crystal & symmetry & case & method & remark & result \\
\hline
indium gallium oxide (amorphous, 1 In per 5 Ga) & - & O atom (bonded to 3 Ga; 3.62 Å from the defect) at interstitial H (charge -1; as H on metal; nearest metals Ga at 1.6 Å, Ga at 2.3 Å, Ga at 2.4 Å, Ga at 2.9 Å and In at 3.2 Å) & HSE06 on r2SCAN geometries & such values missed their lab check; a learned potential made the glass; usually not the lowest form at this charge & ¹⁷O quadrupole coupling constant (C_Q) 5.20 MHz \\
amorphous In-Ga-Zn-O (In:Ga:Zn = 2:1:3) & - & O atom (neighbours Ga at 1.85 Å (which has 4 O), Zn at 2.06 Å (3 O), In at 2.12 Å (5 O), Zn at 2.16 Å (4 O); 2.47 Å from the defect) at an O vacancy (charge 0; the missing O was bonded to 1 Ga and 2 Zn; nearest metals Ga at 1.4 Å, Zn at 1.5 Å, Zn at 2.1 Å, Zn at 3.1 Å and In at 3.5 Å) & HSE06 ΔSCF on r2SCAN geometries & not checked against measurements; a learned potential made the glass & E$_{B}$(O 1s) − ⟨E$_{B}$(O 1s, defect-free film)⟩ 0.20 eV \\
monoclinic hafnium dioxide & - & In–Sn complex (In$_\text{Hf}$–Sn$_\text{Hf}$), charge 0, spin 1/2, about C1 symmetry, nucleus: Hf with 7 O at 2.04 to 2.22 Å, 2.22 Å from the atom with the most spin & PBEsol on HSE06 geometries & a lower, rearranged state exists; the isotropic part lacks core polarization & Hf-177 isotropic HFCC -11.3 MHz; dipolar ¹⁷⁷Hf hyperfine coupling constant T (A∥ = a$_{iso}$ + 2T) -0.37 MHz \\
monoclinic ZrO2 & P21/c & Tc on Zr's site, charge -1, spin 1, about C1 symmetry, nucleus: O with 2 Zr at 2.00 to 2.13 Å and 1 Tc at 2.02 Å, 2.02 Å from the atom with the most spin & DD-PBE0 on HSE06 geometries & - & isotropic ¹⁷O HFCC 0.09 MHz; anisotropic part b of the ¹⁷O hyperfine interaction (A∥ = a$_{iso}$ + 2b) -2.85 MHz; eQV_zz/h at the ¹⁷O nucleus -2.39 MHz; atomic spin population (Voronoi partitioning) 0.037 electrons \\